First-principles data

rev-vdW-DF2 gives Cu_Ru in Ru(10-11) (site depth 0.3 Å) a z(Cu) − z(top atoms of clean surface) of -0.23 Å, a distance of Cu from the ideal lattice position of 0.07 Å, a shortest Cu–Ru distance of 2.62 Å, a Cu Bader charge of 0.02 e and a greatest distance moved by a host atom of 0.06 Å.

rev-vdW-DF2 gives Cu in place of one Si atom 2.6 Å below the Si/Ti-terminated Ti5Si3(0001) surface a z(Cu) − z(top atoms of clean surface) of -2.59 Å, a distance of Cu from the ideal lattice position of 0.07 Å, a shortest Cu–Ti distance of 2.50 Å, a shortest Cu–Si distance of 2.93 Å, a Cu Bader charge of -1.33 e and a greatest distance moved by a host atom of 0.14 Å.